DFT results

Within rev-vdW-DF2, O2 adsorbed on Rh(211) precovered with 1.7 (MeCp) per nm² (1.78 nm² cell) (remark: this method missed its lab check on clean surfaces; the layer rearranges into a lower form than its reference; it may split as it lands) is found to have a chemisorption or physisorption energy (negative if bound) of -2.38 eV.